First-principles data

[HSE06] Hf₄SiP (space group P4/mcc): density of states within about 0.4 eV of the Fermi energy = 0.286 states/eV per atom
[r2SCAN] CaCu₆As₂ (space group P4/mmm): density of states within about 0.4 eV of the Fermi energy = 0.313 states/eV per atom
[HSE06] Hf₄ZrN₄ (space group I4/m), neutral hafnium antisite on the zirconium site (Hf_Zr), 36-atom cell: density of states within about 0.4 eV of the Fermi energy = 0.317 states/eV per atom
[HSE06] URuB4 (space group Cmmm), neutral B vacancy (site 2 of 3), 24-atom cell: density of states within about 0.4 eV of the Fermi energy = 0.237 states/eV per atom, spin polarisation near the Fermi level = 8.68 %, net spin magnetization integrated over the cell = 7.345 μB, largest local spin magnetic moment μ_spin = 1.618 μB
[PBEsol] beta1-Cu₃Al (space group Fm3̄m), substitutional lithium impurity at the copper site (Li_Cu) (next to 4 Al and 4 Cu), 16.7% Li: density of states within about 0.4 eV of the Fermi energy = 0.270 states/eV per atom
[r2SCAN+SOC] RhAl₅ (space group I4/mcm), substitutional silver impurity at the rhodium site (Ag_Rh), 12.5% Ag: density of states within about 0.4 eV of the Fermi energy = 0.289 states/eV per atom
[r2SCAN] LaRhPd₂Al₄ (space group R3̄m), neutral vacant lanthanum site (Vac_La), 32-atom cell: density of states within about 0.4 eV of the Fermi energy = 0.423 states/eV per atom
[HISS] Hf₂Zr₃Sb₃ (space group P6₃/mcm), neutral hydrogen interstitial (Hᵢ), 32-atom cell: density of states within about 0.4 eV of the Fermi energy = 0.558 states/eV per atom